DFT results

the gas-phase reaction SeH(iBu) → SeH2 + Me2C=CH2 was studied in r2SCAN-D4//PBE0-D3(BJ) (remark: not checked against measurements), where its reaction enthalpy at 298 K equals 66.4 kJ/mol.
Within optB88-vdW//r2SCAN+rVV10, the reaction O-H* + HfCl4 → O-HfCl3* + HCl at a full inhibitor layer of benzenethiol (bound by PhSH + OH* → C6H5S* + H2O; 4.2 per nm²) on amorphous HfO2 with 6.7 OH per 100 Å² of surface (slab cell with a surface area of 1.19 nm²) (remark: not checked against measurements; from a constrained structure, not a true saddle; one patch of a glass that a learned potential made; other bonds change too) is found to have a saddle-point energy relative to the isolated reactants of 1.28 eV, a surface reaction barrier starting from the adsorbed state of 1.83 eV and a transition-state energy difference between the inhibited and uninhibited surfaces (inhibited − uninhibited, each at its best site) of 2.77 eV.
Within r2SCAN ΔSCF, an indium dopant on a tin site in rutile SnO2 [P4_2/mnm] (charge -1, atom: O with 2 Sn at 2.01 to 2.03 Å and 1 In at 2.15 Å, 2.1 Å from the defect) (remark: such values missed their lab check) is found to have an O 1s core-level shift relative to the perfect crystal of -0.79 eV, an initial-state O 1s binding-energy shift with respect to the pristine crystal of -0.83 eV and a screening contribution to the O 1s binding-energy shift with respect to the pristine crystal of 0.04 eV.
an anatase TiO2/GeO2 (001) superlattice (I-4m2 phase, stress-free 1/1 cation-layer sequence, a ≤ b along the ideal anatase cell axes) was studied in DFT-PBEsol (remark: the same calculation in PBEsol on the r2SCAN+rVV10 structure missed its lab check), where its ε∞,aa equals 5.30, its ε∞ along b equals 5.30 and its electronic (ion-clamped) permittivity along c equals 5.37.
A Zn atom (bonded to 3 O; to 4 O without the defect; 2.67 Å from the defect) at an O vacancy holding two H (charge +2; as one H on metal and a hydroxyl; the missing O was bonded to 2 In and 2 Zn; nearest metals In at 2.0 Å, Zn at 2.2 Å, In at 2.4 Å, Zn at 2.7 Å and Zn at 3.1 Å) in In-Ga-Zn oxide (amorphous, 3:1:1 metal atomic ratio) was studied in DFT-r2SCAN (remark: not checked against measurements; a learned potential made the glass; without the cell's charged background, about 0.2 eV higher per unit of positive charge; with the core hole its sign may differ), where its initial-state Zn 1s core-level binding energy shift relative to the Zn average in the defect-free film equals 0.73 eV and its Zn 1s BE shift (initial state only, same atom, defective minus pristine) equals 0.81 eV.
an adsorbed Zn monomer on clean ZrO2(-111) (monoclinic phase) was studied in DFT-PBEsol (remark: the same calculation in r2SCAN+rVV10 missed its lab check on metal adatoms), where its energy of adsorption from the free atom (negative for stable adsorption) equals -0.342 eV.
the CH3NCH2_ads → CH3NCH_ads + H_ads step on the Ru/Si-terminated surface of CsCl-type RuSi(110) was studied in optB88-vdW//rev-vdW-DF2 (remark: not checked against measurements), where its ΔrE for separately adsorbed species equals 0.12 eV.
Within rev-vdW-DF2, Y_W point defect in suspended monolayer 2H-WS2 (remark: a further charge may be stable) is found to have a stable charge state at midgap Fermi level of -1 e.
Within r2SCAN+rVV10, the reaction O-[C3H9Si]* + MoCl5 → O-MoCl4* + [C3H9Si]Cl at a full inhibitor layer of (dimethylamino)trimethylsilane (bound by SiMe3(NMe2) + H* → SiC3H9* + C2H7N; 2.5 per nm²) on disordered RuO2 layer on Ru(0001), with 3.8 OH per nm² (a model of ruthenium's native oxide) (slab cell with a surface area of 1.57 nm²) (remark: not checked against measurements; from a constrained structure, not a true saddle; one patch of a glass that a learned potential made; other bonds change too) is found to have a saddle-point energy relative to the isolated reactants of 1.34 eV and a surface reaction barrier starting from the adsorbed state of 2.06 eV.
Within ωB97M-V/SMD//B3LYP-D4, the aqueous cleavage of the In-O bond of In(OH)2(H2O)-OIn(OH)2(H2O) (a cluster model of In2O3) by Cl⁻ (3 further explicit waters, etchant at 1 mol/L, a path on which the metal first binds the new group) (remark: this method missed its lab check; the change with temperature is unreliable; the metal has fewer neighbors than in many solids, so may react far more easily than its film; the metal may hold too few waters; ωB97M-V's barriers on metals are below measured ones; forms with a further bridge, which can be much lower, were left out) is found to have an overall free-energy barrier ΔG‡ (80 °C, largest climb from the reactants or any earlier minimum) of 48.4 kJ/mol and a log10 of the Eyring rate constant per bond (s⁻¹) at 80 °C and 1 M etchant of 5.7.
A surface O atom (bonded to H and 2 Al, and to Hf of the adsorbate; donating 2 H bonds to O; level with the adsorbate-free surface's top heavy atom; one of 2 alike) beside the adsorbed product of the step O-H* + HfCl4 → O-HfCl3* + HCl on hydroxylated α-Al2O3(0001), with 15.3 bridging OH per nm² (coverage 0.73 per nm²) was studied in r2SCAN+rVV10 (remark: the product may have lower forms), where its O–H bond length equals 0.98 Å, its d_min(O–Al) equals 1.86 Å, its largest bonded O–Al distance equals 2.08 Å, its substrate–adsorbate bond distance d(O–Hf) equals 2.25 Å and its shortest H···acceptor distance for H-bonds donated to O equals 2.01 Å.
Within DFT-PBEsol, zincblende Al0.67Sc0.33N containing substitutional Ca (8.33 at.%, cation basis) and O (8.33 at.%, anion basis) (cell and ions relaxed to zero stress, single Al28Sc16Ca4N44O4 SQS cell) (remark: not checked against measurements) is found to have a lattice constant a of 4.592 Å.